DFT results

Crystal & System & Theory & Remark & Result \\
\hline
Si(100)-(2×1), with one Cl on each dimer atom & C atom (in C7H6O; bonded to H and 2 C; one of 5 alike) of reacted benzaldehyde (inserted into a surface Si-Si bond), coverage 0.85 per nm² & r²SCAN on r²SCAN+rVV10 geometries & other products may be lower & C Bader charge (ground state) 0.03 e; Q$_{Bader}$ of C (final state, incl. core-hole charge) -1.24 e; core-hole-induced increase in the adsorbate's Bader electron count (overestimates CT) 0.15; highest minus lowest initial-state C 1s core-level shift (CLS) among like atoms 0.08 eV \\
freestanding (001)-oriented antipolar Pbca Hf$_{0.5}$Zr$_{0.5}$O$_2$ thin film with a thickness of 8 cation layers & hkl relative to a 10.0 Å × 5.2 Å × 5.1 Å cell, alternating Hf and Zr cation planes, unpassivated & PBEsol on r²SCAN+rVV10 geometries & not checked against measurements & surface energy γ (mean of both faces) 1.8 J/m^2; E$_{rel}$ (reference: bulk monoclinic P21/c) 404.2 meV per cation; total energy of the corresponding bulk phase relative to the bulk m-phase (P21/c) 41.1 meV per cation; absolute vacuum-level difference between the two surfaces 0.00 eV \\
fluorinated α-Al2O3(1-102), with 8.2 terminal F and 8.2 bridging F per nm² & surface O atom (bonded to 4 Al; 3.5 Å below the surface's top heavy atom; one of 10 alike) & r²SCAN ΔSCF on r²SCAN+rVV10 geometries & its lab check passed, but had no case like this; the surface is metastable, as it has a lower form & O 1s core ionization energy (vacuum-level reference, calibrated using one measured peak) 541.02 eV; binding energy offset of the oxygen 1s photoemission peak from the substrate's own peak -0.14 eV; initial-state contribution to the O 1s core-level shift relative to the substrate peak -0.21 eV; O 1s XPS shift due to final-state effects, measured from the substrate's own peak 0.07 eV \\
reduced-density amorphous InGaZnO$_4$ (ρ = 5.24 g cm⁻³) & O atom (bonded to 1 In and 3 Zn; 2.56 Å from the defect) at interstitial H (charge -1; as a hydroxyl; nearest metals In at 2.4 Å, In at 2.5 Å, Zn at 2.6 Å, Zn at 2.8 Å and Ga at 3.1 Å) & DFT (r2SCAN) & not checked against measurements; a learned potential made the glass; metals trap two of the electrons, and in HSE06 such forms are almost never as stable as charge +1; includes a lasting rearrangement of the glass; without the cell's charged background, about 0.2 eV higher per unit of positive charge; with the core hole its sign may differ & initial-state O 1s core-level shift (CLS) from the mean O binding energy in the defect-free film 0.01 eV; O 1s binding energy shift without final-state effects, relative to the same atom in the absence of the defect 0.11 eV \\
an isolated pair of neutral Cu and Ge atoms & lowest electronic state found, positive if the Ge end is positive & scalar-relativistic r²SCAN & - & electric dipole moment at an internuclear distance of 1.2 Å 0.11 D; electric dipole moment at an internuclear distance of 1.3 Å -0.23 D; electric dipole moment at an internuclear distance of 1.4 Å -0.56 D; electric dipole moment at an internuclear distance of 1.5 Å -0.46 D; electric dipole moment at an internuclear distance of 1.6 Å -0.69 D; electric dipole moment at an internuclear distance of 1.8 Å -0.97 D \\
proton dissociation step [Y(NH$_3$)(H$_2$O)$_7$]^3+ <=> [Y(NH$_3$)(OH)(H$_2$O)$_6$]^2+ + H^+ in water & - & PBE0-D3(BJ)/SMD//B3LYP-D4 with no outer waters and a literature proton hydration energy & the same calculation in ωB97M-V/SMD missed its lab check; the method's mean absolute error on like measurements is 4.1 log units & −log₁₀ K$_a$ (T = 25 °C) 9.8 \\
splitting of surface-bound SiClF$_2$ into surface-bound SiF$_2$ and one chlorine adatom on the nickel/silicon-terminated (010) face of NiSi (b the shortest axis, c the longest) & - & harmonic transition-state theory on RPBE//rev-vdW-DF2 & - & log10 of the forward rate coefficient in s⁻¹ at 200 °C 10.8; log10 of the forward rate coefficient in s⁻¹ at 300 °C 11.2; log10 of the forward rate coefficient in s⁻¹ at 400 °C 11.4; log10 of the reverse rate coefficient in s⁻¹ per surface site at 300 °C, for unit coverages of the reacting species 7.2 \\
a-SiO$_2$ (4.1 Si-CH$_3$/nm²) & C atom (bonded to 3 H and Al; one of 2 alike) of intact adsorbed AlMe2Cl, at a coverage of 0.69/nm² & r²SCAN ΔSCF on r²SCAN+rVV10 geometries & its lab check passed, but had no case like this; one small patch, and a learned potential made the glass & C 1s binding energy (referenced to the vacuum level of the adsorbate-free surface, calibrated to one measured line) 287.83 eV \\
amorphous WO$_3$ surface bearing 4.1 OH groups per square nanometer, a model of the native oxide on W metal & reaction Ru(dmpd)2 → C14H21Ru* + H* (by C-H scission; Ru(dmpd)2 = bis(2,4-dimethylpentadienyl)ruthenium), supercell area of 1.46 nm² & HSE06-D3(BJ)//r²SCAN+rVV10 & r2SCAN+rVV10 missed its lab check on barriers; a higher saddle may lie on the way; an unconfirmed saddle; its electronic state is in doubt; one patch of a glass that a learned potential made & energy of the transition state with respect to the separated reactants 0.78 eV \\
a free-standing (101) film of 8 cation layers cut from polar orthorhombic (Pca21) HfO2 & polar axis c, with 3 HF taken up on each face per 36 Å² cell & r²SCAN+rVV10 & not checked against measurements; it may have no barrier to the lower form; only metastable & ⟨q$_{Bader}$⟩ of cations in cation layer 1 (numbered from the surface that P points to) 2.68 e; ⟨q$_{Bader}$⟩ of cations in cation layer 2 (numbered from the surface that P points to) 2.67 e; ⟨q$_{Bader}$⟩ of cations in cation layer 3 (numbered from the surface that P points to) 2.66 e; ⟨q$_{Bader}$⟩ of cations in cation layer 4 (numbered from the surface that P points to) 2.66 e; ⟨q$_{Bader}$⟩ of cations in cation layer 5 (numbered from the surface that P points to) 2.67 e; ⟨q$_{Bader}$⟩ of cations in cation layer 6 (numbered from the surface that P points to) 2.66 e \\
H interstitial inside the layer of free-standing monolayer 2H-MoTe$_2$ & - & rev-vdW-DF2 & - & stable defect charge q (E$_F$ = midgap) 1 e \\
reaction TiF4* + SiCl3* → TiF3* + SiCl3F* on Si-terminated C49-TiSi2(021) (axes a < c < b) & - & optB88-vdW//rev-vdW-DF2 & the same calculation in rev-vdW-DF2 missed its lab check; the saddle is only one stage's, and another may be higher; DFT didn't follow the whole path & activation barrier with respect to the separately adsorbed reactants 0.67 eV \\
single S_Si defect 1.4 Å beneath the Si-terminated NiSi$_2$(111) surface & - & rev-vdW-DF2 & this method missed its lab check on pure metals; metastable, as the impurity lies lower away from the site & E$_{sub}$ (S from H$_2$S(g) − H$_2$(g), Si to Si(s)) 1.19 eV; E$_{seg}$ (vs. equivalent site 4.6 Å deep, negative when this site is preferred) 0.14 eV \\
bare C54-TiSi2(001) versus amorphous Si3N4 with 4.3 NH2 and 4.3 NH per nm² & initial uptake of MoF6 with no inhibitor, precursor at 10 Pa & transition-state theory on rev-vdW-DF2//r²SCAN+rVV10 (no better than guessing on published processes) & this method missed its lab check on sticking probabilities; first steps on ideal surfaces, not a film's selectivity; one patch of a glass that a learned potential made; the slab has a lower form; this approach missed its lab check on selectivity; uptake on TiSi2(001) may be too high & orders of magnitude in uptake-rate ratio, TiSi$_2$(001) over Si$_3$N$_4$, at 250 °C 2.2; orders of magnitude in uptake-rate ratio, TiSi$_2$(001) over Si$_3$N$_4$, at 400 °C 2.9; orders of magnitude in uptake-rate ratio, TiSi$_2$(001) over Si$_3$N$_4$, at 550 °C 3.3 \\
aqueous cleavage of the Si-O bond of Si(OH)2-O in the ring Si(OH)2O(Si(OH)2O) (a cluster model of strained SiO2) by HF with H3O⁺ & associative mechanism, 3 additional explicit waters, preformed etchant complex at 1 mol/L & ωB97M-V/SMD//B3LYP-D4 & this method missed its lab check; a structure keeps a stray imaginary mode & Gibbs free energy ΔG at 25 °C of the second transition state, involving cleavage of the Si–O bond and 3 hydrogen transfers, referenced to infinitely separated reactants 6.3 kJ mol⁻¹ \\
clean W(110) & reaction [C3H8N]* + HfCp(NMe2)3 → NMe2* + [C3H8N]Hf(C5H5)(NMe2)2* (HfCp(NMe2)3 = (cyclopentadienyl)tris(dimethylamido)hafnium) at a full inhibitor layer of trimethylamine (bound by NMe3 → C3H8N* + ½ H2; 3.4 per nm²), less one molecule per cell,, supercell area of 1.48 nm² & optB88-vdW//r²SCAN+rVV10 & not checked against measurements & energy of the transition state with respect to the separated reactants 1.63 eV; activation energy E$_a$ referenced to the adsorbed state 2.85 eV \\